Calculated properties

formula; space group; case; theory; remark; defect formation enthalpy ΔH_f [eV]
La2RhPtZn4; Amm2; neutral La vacancy (17-fold site), 32-atom cell, from the pure elements; DFT (PBEsol); doubtful: it relaxed to a cell whose proportions differ from the given one's by over 8%; 3.42
VPd2Au2; I4/mmm; neutral Pd vacancy, 25-atom cell, from the pure elements; DFT (PBEsol); -; 2.15
Ti4CSb2P; P-3m1; neutral missing C atom, 32-atom cell, from the pure elements; SCAN+rVV10; doubtful: it includes the strain energy of another functional's geometry; 2.65
ZnCa2NSb; P4/mmm; neutral missing N atom, 30-atom cell, from the pure elements; DFT (PBEsol); -; 1.14
Ru3Ta2Si2; R3m; neutral Si on the Ru site (site 1 of 3), 28-atom cell, from the pure elements; TPSS; doubtful: it includes the strain energy of another functional's geometry; 3.40
Ga6V6Hf; Immm; neutral missing vanadium atom (site 1 of 2), 26-atom cell, from the pure elements; rev-vdW-DF2; doubtful: it includes the strain energy of another functional's geometry; 2.01
LiF2H; R-3m; neutral missing H atom, 32-atom cell, from the pure elements; r2SCAN meta-GGA; -; 3.97
Sn2Ag6Sr; P4/mmm; neutral missing Sr atom, 36-atom cell, from the pure elements; DFT (PBEsol); doubtful; 3.29
AlCr3Zn2Se8; R-3m; neutral native Cr interstitial, 28-atom cell, from the pure elements; DFT (PBEsol); -; 2.18
Ge2Si; Cm; neutral missing Ge atom (site 1 of 8), 72-atom cell, Ge-rich; PET-OMat-S (machine-learned potential); doubtful: a label or description may not fit the structure that was computed; 2.75
CaLaCo4; F-43m; neutral Ca-on-Co antisite, 24-atom cell, from the pure elements; r²SCAN+rVV10; -; 1.90
Ga5AlP5Sb; Pmm2; neutral Ga-on-P antisite (site 2 of 5), 24-atom cell, from the pure elements; r²SCAN+D4; -; 2.70
Ruddlesden-Popper Mn2Sr3O7; -; neutral missing Sr atom (9-fold site), 48-atom cell, from the pure elements; r²SCAN+rVV10; "not the ground state; doubtful: it includes the strain energy of another functional's geometry"; 9.11
Sr5Pd2Ag; Fmmm; neutral Sr vacancy (3-fold site), 32-atom cell, from the pure elements; HSE06 hybrid DFT; doubtful: it includes the strain energy of another functional's geometry; 1.18
GaFe6Ge; P-6m2; neutral Ge on the Fe site (site 2 of 2), 24-atom cell, from the pure elements; AM05; doubtful: it includes the strain energy of another functional's geometry; 0.58
Fr2ZnSe2; Ibam; neutral Fr interstitial, 30-atom cell, from the pure elements; MS1; doubtful: it includes the strain energy of another functional's geometry; 2.13
Mo2SSe3; Pmm2; neutral Se vacancy (site 3 of 3), 48-atom cell, from the pure elements; r²SCAN+rVV10; -; 2.88
GaZn2AuSr; I4mm; neutral missing Zn atom, 25-atom cell, from the pure elements; r2SCAN meta-GGA; -; 0.91
Al9CoRuMo; P1; neutral missing Al atom (site 4 of 5), 36-atom cell, from the pure elements; r2SCAN meta-GGA; doubtful; 1.39
Mo2Ag6O7F3Cl; P3m1; neutral missing O atom (site 1 of 3), 38-atom cell, from the pure elements; DFT (PBEsol); -; 2.86
Au2Mg2Ca; P4/mmm; neutral Au on the Ca site, 30-atom cell, from the pure elements; DFT (PBEsol); doubtful: the cell's symmetry or starting geometry may have kept it from a lower structure; 2.55
CuTi4Si4; C2/m; neutral native Ti interstitial, 27-atom cell, from the pure elements; DFT (PBEsol); -; 2.60
SrAg3Ga2; P6/mmm; neutral Sr interstitial, 36-atom cell, from the pure elements; r2SCAN meta-GGA; -; 2.13
InGa2AlP4; I-4; neutral In-on-Ga antisite (site 1 of 2), 40-atom cell, from the pure elements; r²SCAN+D3(BJ); -; 0.50